Relaxed structures from a DFT study of these cases:
- the etch step (*Ge)2(*GeF)SiF + F2(g) → (*Ge)(*GeF)SiF2 + *GeF (F2 breaking the Si-Ge back bond) on Si0.5Ge0.5(100)-(2×1), with one F on each dimer atom
- the etch step F2(g) → F (on a further Si) + F (on the site's neighbour Ge and a further Ge), with the surface's Ge-Ge parted (the first reaction of F2 near the Si-Ge back bond of (*Ge)2(*GeF)SiF) on Si0.5Ge0.5(100)-(2×1), with one F on each dimer atom

They can include metastable forms, forms that only their symmetry keeps from distorting, and reference structures, such as a clean host or a free molecule. Many lattices were held, and may come from another functional. Learned potentials proposed many of the starting structures, and made any amorphous part.

A slab (10 F, 28 Ge, 16 H and 28 Si atoms), relaxed in r2SCAN+rVV10 with the first 32 atoms held:
82
Lattice="11.0667 0 0 0 11.0667 0 0 0 27.5" pbc="T T F"
H 3.598 0.842 6.015
H 9.121 0.841 6.005
H 4.704 1.916 6.021
H 10.257 1.954 6.036
H 0.807 3.582 6.037
H 6.372 3.599 6.017
H 1.93 4.685 6.029
H 7.483 4.721 6.046
H 9.133 6.326 6.044
H 3.584 6.371 6
H 4.724 7.489 6.036
H 10.237 7.505 6.044
H 0.831 9.102 6.049
H 6.342 9.119 6.042
H 1.928 10.234 6.017
H 7.467 10.225 6.018
Ge 2.767 0 6.959
Ge 8.3 0 6.959
Si 0 2.767 6.959
Ge 5.533 2.767 6.959
Ge 2.767 5.533 6.959
Si 8.3 5.533 6.959
Si 0 8.3 6.959
Si 5.533 8.3 6.959
Si 1.383 1.383 8.343
Ge 6.917 1.383 8.343
Si 4.15 4.15 8.343
Ge 9.683 4.15 8.343
Si 1.383 6.917 8.343
Si 6.917 6.917 8.343
Ge 4.15 9.683 8.343
Ge 9.683 9.683 8.343
Si 2.742 2.791 9.661
Si 0.046 5.513 9.7
Ge 5.533 5.533 9.716
Si 8.255 8.299 9.695
Si 5.526 11.065 9.736
Ge 0.021 0.024 9.764
Ge 8.341 2.738 9.783
Ge 2.741 8.3 9.758
Ge 4.041 1.342 11.046
Ge 9.661 6.889 11.017
Si 1.389 4.125 11.084
Si 6.911 4.134 11.051
Si 1.433 9.746 11.125
Si 9.746 1.405 11.202
Ge 4.17 6.927 11.204
Ge 6.913 9.685 11.166
Ge 5.495 2.775 12.364
Si 8.199 5.526 12.383
Ge 11.058 8.335 12.385
Si 0.119 2.725 12.523
Ge 8.395 0.003 12.616
Si 2.614 0.119 12.554
Ge 2.726 5.49 12.569
Si 5.533 8.324 12.621
Ge 9.902 4.422 13.647
Si 4.09 9.795 13.782
Ge 6.798 1.37 13.882
Ge 4.161 4.082 13.943
Si 6.964 6.878 13.861
Ge 1.379 7.019 13.916
Si 9.807 9.656 13.935
Si 1.204 1.58 14.33
Si 5.026 0.378 15.111
Si 5.865 5.244 15.143
Si 10.638 6.135 15.133
Ge 8.832 7.8 15.083
Ge 2.305 8.928 15.085
Ge 3.351 2.142 15.205
F 9.035 3.532 15.184
Si 0.496 10.584 15.193
F 0.427 2.551 15.444
Ge 7.207 3.205 15.435
F 10.898 5.561 16.591
F 5.42 5.775 16.575
F 5.496 10.987 16.563
F 8.31 8.164 16.71
F 2.774 8.44 16.699
F 0.046 10.719 16.722
F 3.25 2.666 16.876
F 7.322 2.747 17.093

A slab (10 F, 28 Ge, 16 H and 28 Si atoms), relaxed in r2SCAN+rVV10 with the first 32 atoms held:
82
Lattice="11.0667 0 0 0 11.0667 0 0 0 25" pbc="T T F"
H 3.598 0.842 6.015
H 9.121 0.841 6.005
H 4.704 1.916 6.021
H 10.257 1.954 6.036
H 0.807 3.582 6.037
H 6.372 3.599 6.016
H 1.93 4.685 6.029
H 7.483 4.721 6.046
H 9.133 6.326 6.044
H 3.584 6.371 6
H 4.724 7.489 6.036
H 10.237 7.505 6.044
H 0.831 9.102 6.049
H 6.342 9.119 6.042
H 1.928 10.234 6.016
H 7.467 10.225 6.018
Ge 2.767 0 6.959
Ge 8.3 0 6.959
Si 0 2.767 6.959
Ge 5.533 2.767 6.959
Ge 2.767 5.533 6.959
Si 8.3 5.533 6.959
Si 0 8.3 6.959
Si 5.533 8.3 6.959
Si 1.383 1.383 8.343
Ge 6.917 1.383 8.343
Si 4.15 4.15 8.343
Ge 9.683 4.15 8.343
Si 1.383 6.917 8.343
Si 6.917 6.917 8.343
Ge 4.15 9.683 8.343
Ge 9.683 9.683 8.343
Si 2.724 2.823 9.673
Si 0.052 5.522 9.707
Ge 5.515 5.54 9.739
Si 8.273 8.297 9.692
Si 5.549 11.051 9.722
Ge 0.018 0.006 9.752
Ge 8.321 2.75 9.78
Ge 2.75 8.278 9.756
Ge 4.119 1.407 10.99
Ge 9.702 6.926 11.023
Si 1.371 4.151 11.134
Si 6.926 4.17 11.075
Si 1.4 9.68 11.108
Si 9.703 1.355 11.155
Ge 6.915 9.658 11.159
Ge 4.126 6.912 11.262
Si 2.789 -0.001 12.368
Ge 5.522 2.8 12.411
Si 8.285 5.562 12.36
Si 0.059 2.677 12.453
Ge 0.002 8.321 12.488
Ge 8.344 0.005 12.613
Si 5.563 8.291 12.629
Ge 2.662 5.52 12.706
Ge 9.53 3.981 13.663
Si 1.441 1.304 13.802
Si 4.178 9.809 13.799
Ge 6.829 1.403 13.946
Si 6.999 6.841 13.867
Ge 4.205 4.13 14.002
Si 9.763 9.691 13.954
Ge 1.31 7.043 14.135
F 10.675 4.923 14.689
Si 5.016 0.446 15.133
Ge 3.265 2.174 15.111
Ge 2.358 9.013 15.077
Si 0.515 10.66 15.109
Ge 7.731 3.3 15.159
Si 6.058 5.111 15.159
Ge 8.702 7.913 15.181
Si 10.772 6.881 15.954
F 5.375 0.02 16.623
F 0.162 0.085 16.581
F 7.865 8.603 16.561
F 2.753 2.522 16.745
F 5.729 5.555 16.654
F 2.945 8.655 16.686
F 8.304 2.925 16.761
F 0.141 8.159 16.834
F 10.721 5.731 17.033

A slab (10 F, 28 Ge, 16 H and 28 Si atoms), relaxed in r2SCAN+rVV10 with the first 32 atoms held:
82
Lattice="11.0667 0 0 0 11.0667 0 0 0 25" pbc="T T F"
H 3.598 0.842 6.015
H 9.121 0.841 6.005
H 4.704 1.916 6.021
H 10.257 1.954 6.036
H 0.807 3.582 6.037
H 6.372 3.599 6.016
H 1.93 4.685 6.029
H 7.483 4.721 6.046
H 9.133 6.326 6.044
H 3.584 6.371 6
H 4.724 7.489 6.036
H 10.237 7.505 6.044
H 0.831 9.102 6.049
H 6.342 9.119 6.042
H 1.928 10.234 6.016
H 7.467 10.225 6.018
Ge 2.767 0 6.959
Ge 8.3 0 6.959
Si 0 2.767 6.959
Ge 5.533 2.767 6.959
Ge 2.767 5.533 6.959
Si 8.3 5.533 6.959
Si 0 8.3 6.959
Si 5.533 8.3 6.959
Si 1.383 1.383 8.343
Ge 6.917 1.383 8.343
Si 4.15 4.15 8.343
Ge 9.683 4.15 8.343
Si 1.383 6.917 8.343
Si 6.917 6.917 8.343
Ge 4.15 9.683 8.343
Ge 9.683 9.683 8.343
Si 2.711 2.808 9.669
Si 0.044 5.518 9.707
Ge 5.566 5.514 9.722
Ge 2.749 8.284 9.74
Si 8.26 8.287 9.689
Si 5.547 11.047 9.722
Ge 11.059 0.063 9.772
Ge 8.327 2.749 9.8
Ge 4.099 1.387 10.987
Ge 9.631 6.862 11.018
Si 1.342 4.119 11.126
Si 6.951 4.161 11.119
Si 1.39 9.708 11.065
Ge 4.2 6.928 11.173
Ge 6.917 9.656 11.161
Si 9.717 1.431 11.253
Ge 5.517 2.759 12.394
Ge 11.009 8.332 12.364
Si 2.753 11.063 12.382
Ge 2.802 5.445 12.52
Si 8.287 5.523 12.475
Si 0.007 2.817 12.633
Si 5.55 8.292 12.631
Ge 8.352 11.047 12.62
Ge 1.537 7.12 13.72
Si 1.422 1.317 13.828
Si 4.133 9.787 13.817
Ge 6.802 1.344 13.917
Si 6.961 6.863 13.901
Si 9.786 9.637 13.942
Ge 4.216 4.108 13.978
Ge 9.606 4.212 14.03
F 0.592 6.141 14.958
Si 4.998 0.428 15.134
Ge 3.262 2.17 15.112
Ge 7.666 3.229 15.12
Ge 2.304 8.965 15.093
Si 0.495 10.64 15.102
Si 6.037 5.084 15.168
Ge 8.748 7.881 15.187
Si 9.856 5.81 15.867
F 8.466 5.399 16.628
F 5.603 5.499 16.641
F 8.006 8.618 16.595
F 0.13 11.05 16.598
F 5.346 11.055 16.623
F 2.752 2.531 16.743
F 8.119 2.665 16.712
F 2.744 8.423 16.689
F 10.82 5.683 17.113
